With DFT-PBE, we obtain for V6CoNi6 (space group R-3m) a maximum site-projected spin moment of 0.940 μB.

With DFT (r2SCAN), we obtain for FeGa3 (space group P42/mnm) (on the lattice of OsGa3) a hole effective mass (harmonic mean over directions) of 1.130 m0.

With SevenNet-l3i5 (machine-learned potential), we obtain for MgMnSe2 (space group P-4m2) (at p = 0.5 GPa) a largest normal-mode wavenumber at the simulation cell's Brillouin-zone center of 257.0 cm-1.

Calculations on CdZn2S2Se (space group I-4m2) with optB88-vdW yield an atomic volume of 23.3 Å³/atom.